Computed values

Calculations on Cu3(PO4)2 [P-1] with r²SCAN+rVV10 yield a total magnetic moment per atom of 0.00 μ_B/atom.

With r²SCAN+U, we obtain for monoclinic FePtInO<sub>5</sub> [Cc] a site magnetic moment (max.) of 3.86 μ_B, a magnetic polarization J of 0.00 T and an E(lowest non-FM order) − E(FM) of -105 meV per magnetic atom.

With DFT-r2SCAN, we obtain for tetragonal Fe<sub>2</sub>OsAl [P4<sub>2</sub>/mmc] a total magnetic moment per atom of 1.48 μ_B/atom.

With r²SCAN+DMFT at 600 K with a fixed double counting, paramagnetic, we obtain for Fe4CoSiB2 [I4/mcm] (double counting: fixed, bands: r2scan, kelvin: 600) a PM-state E<sub>gap</sub> (DMFT) of 0.0 eV, a largest long-lived local moment along one axis in paramagnetic DMFT of 0.76 μ_B and a maximum DMFT instantaneous local moment √⟨m_z²⟩ of 1.86 μ_B.

Calculations on monoclinic Y<sub>3</sub>Ni<sub>6</sub>N [Cm] with DFT-r2SCAN yield a formation enthalpy of -0.56 eV/atom.

With r²SCAN+rVV10, we obtain for tetragonal Th<sub>2</sub>N<sub>2</sub>Te [I4/mmm] a calculated band-gap energy of 1.98 eV.

With r²SCAN+U+rVV10, we obtain for Fe4SI6 [C2] a site magnetic moment (max.) of 3.49 μ_B, a magnetic polarization J of 0.00 T and an E(lowest non-FM order) − E(FM) of -39 meV per magnetic atom.

With DFT-r2SCAN, we obtain for LaMo3N5 [Cmcm] a D<sub>calc</sub> of 8.01 g/cm3, a signed distance to the hull of all other phases (positive above) of 239 meV atom⁻¹, an energy of cohesion of 5.63 eV/atom and a total density of states (TDOS) at E<sub>F</sub> of 0.62 per eV per atom.

Calculations on Li5Hf3Ti4Te14 [P-3m1] with DFT-r2SCAN (remark: the magnetic order is undecided) yield a total magnetic moment per atom of 0.15 μ_B/atom.

Calculations on orthorhombic CdAs [Pbca] with DFT-r2SCAN yield a formation enthalpy of -0.16 eV/atom.

Calculations on InNbTe3 [P-1] with r²SCAN+rVV10 (remark: the magnetic order is undecided) yield a site magnetic moment (max.) of 0.38 μ_B, a magnetic polarization J of 0.03 T, a magnitude of the spin polarisation of the Fermi-level density of states of 16 % and an E(lowest non-FM order) − E(FM) of 0.0 meV per magnetic atom.

Calculations on hexagonal ReN [P6<sub>3</sub>/mmc] with the RPA on the bulk modulus (on r²SCAN's orbitals) yield a bulk modulus K calculated within the RPA of 363 GPa.